{"formula": "a-SiO2 (4.1 OH/nm²)", "case": "reaction [CHO2]* + HfCp(NMe2)3 → NMe2* + [CHO2]Hf(C5H5)(NMe2)2 (HfCp(NMe2)3 = (cyclopentadienyl)tris(dimethylamido)hafnium) at a full inhibitor layer of HCOOH (bound by HCOOH + OH* → CHO2* + H2O; 4.1 per nm²), 1.45 nm² cell, gas at 10 Pa", "xc": "transition-state theory on r2SCAN+rVV10", "remark": "not checked against measurements; one patch of a glass that a learned potential made; the slab has a lower form; with estimated vibrations", "Arrhenius activation energy of the reaction from the adsorbed state at 250 °C [eV]": 1.40, "log10 of the forward prefactor in s⁻¹ at 250 °C, with the adsorbed state as the initial state": 9.4, "log k (base 10, k in s⁻¹) for the surface reaction from the adsorbed state at 250 °C": -4.2, "decadic logarithm of the reverse reaction rate constant, k in s⁻¹, at 250 °C": 3.1, "log10 of the reactive sticking probability at 250 °C": -18.0}
{"formula": "non-crystalline Si3N4 with 4.3 surface NH2 and 4.3 surface NH per square nanometer", "case": "reaction N-H* + Si3H8 → N-SiH2(SiH3)* + SiH4, 1.16 nm² cell, gas at 10 Pa", "xc": "transition-state theory on rev-vdW-DF2//r2SCAN+rVV10", "remark": "this method missed its lab check on sticking probabilities; its edge-sharing tetrahedra may be unusually reactive; one patch of a glass that a learned potential made; other bonds change too; the saddle may be that of another motion; the slab has a lower form", "Arrhenius activation energy of the reaction from the adsorbed state at 250 °C [eV]": 1.09, "log k (base 10, k in s⁻¹) for the surface reaction from the adsorbed state at 250 °C": 2.0, "decadic logarithm of the reverse reaction rate constant, k in s⁻¹, at 250 °C": -3.8, "log10 of the reactive sticking probability at 250 °C": -11.0}